Simulation summary

Crystal & Case & Method & Remark & Result \\
\hline
W(110) with 3.5×10¹⁴ F/cm² on its terrace & etch step *WF2 + *F → WF3(g) (the W is an adatom, and takes F from the terrace), in-plane supercell area: 1.13 nm2 & RPBE//r²SCAN+rVV10 & not checked against measurements; a higher saddle may lie on the way; a lower path may exist & E_a 0.96 eV; reverse activation energy from the adsorbed products 0.09 eV \\
gas-phase reaction Pt(MeCp)HMe2 → Pt(MeCp)Me + CH4 & - & CCSD(T)//PBE0-D3(BJ) & not checked against measurements; a ground state's spin is unsure & reaction enthalpy change, ΔH_rxn (298 K) 96.0 kJ/mol \\